First-principles data

When a surface Hf atom (bonded to 6 O, and to O of the adsorbate; 1.8 Å below the adsorbate-free surface's top heavy atom) beside intact adsorbed BuPO3H2 on hydroxylated monoclinic HfO₂(1̄11) surface (2.3 terminal OH/nm², 2.3 bridging OH/nm²) (at a coverage of 0.76/nm²) is calculated with r²SCAN on r²SCAN+rVV10 geometries (remark: at best metastable, as a reacted form is lower), the Bader effective charge of hafnium in the ground state is 2.69 e and the atoms-in-molecules (AIM) charge on Hf with the core vacancy present and its charge counted is 2.84 e.